{"formula": "bare (110)-oriented tungsten surface", "case": "surface W atom (bonded to 10 W, and to Cl of the adsorbate; level with the adsorbate-free surface's top heavy atom; one of 7 alike) beside reacted NbCl5 (split into Cl2Nb (on W) and 3 × Cl (on W)), areal coverage of 0.88 per square nanometer", "xc": "r²SCAN+rVV10", "remark": "other products may be lower", "shortest bond length W-W [Å]": 2.62, "longest bond length W-W [Å]": 3.16, "bond length W-Cl (to the adsorbate) [Å]": 2.53}